First-principles data

Ga2Mg3Yb3Ge (P-62m) | DFT-r2SCAN | E_form: -0.52 eV/atom
Ru7Sc4SiAs5 (I4mm) | DFT-r2SCAN | atomic volume: 15.5 Å3/atom
RhPSe (R3) | DFT-r2SCAN | crystallographic density D_x: 7.13 g/cc | decomposition energy ΔE_d (compound minus competing phases): 6 meV per atom | crystal binding energy relative to isolated atoms: 4.54 eV/atom; vs measured: RhPSe (pyrite-type derivative): density = 7.26 g/cm³ (298 K, ordered, X-ray density)
OsNa2F6 (P-31m) | r2SCAN+rVV10 | atomic volume: 13.0 Å3/atom
Mo2TlRbO8 (P-3) | DFT-r2SCAN | total magnetic moment per atom: 0.00 μ_B/atom
FeRb2Cl6 (I4/mmm) | DFT-PBE | atomic volume: 28.8 Å3/atom
Mn5Au3Ga (C2) | DFT-r2SCAN | maximum local moment m_max: 4.02 Bohr magnetons | μ_0M: 0.00 T | absolute spin polarisation at the Fermi level: 0.0 % | energy of the lowest non-ferromagnetic order relative to the ferromagnetic state: -307.1 meV per magnetic atom
AgFeIn4O8 (F-43m) | r2SCAN+U | E_form: -1.55 eV/atom
BaGeN2 (Cmce) | G0W0@r2SCAN | calculated difference between the direct and fundamental G0W0 band gaps without excitonic effects: 0.00 eV
ScAgP2S6 (P-31c) | DFT-PBE | total magnetic moment per atom: 0.00 μ_B/atom
LiBa2AsTe (P63/mmc) | r2SCAN+rVV10 | total magnetic moment per atom: 0.00 μ_B/atom
quadruple perovskite YCu3Fe4O12 (Im-3) | DFT-r2SCAN | crystallographic density D_x: 5.98 g/cc | decomposition energy ΔE_d (compound minus competing phases): 8 meV per atom | crystal binding energy relative to isolated atoms: 5.01 eV/atom | N(E_F): 0.18 per eV per atom
Ta3Ti2P3 (P63/mcm) | DFT-r2SCAN | atomic volume: 14.6 Å3/atom
Cr3Fe3O8 (Pmma) | r2SCAN+U | crystallographic density D_x: 5.02 g/cc | decomposition energy ΔE_d (compound minus competing phases): 6 meV per atom
Nb4MoC5 (I4/m) | DFT-PBE | total magnetic moment per atom: 0.00 μ_B/atom
MgMnF4 (Cmc21) | DFT-PBE | total magnetic moment per atom: 0.00 μ_B/atom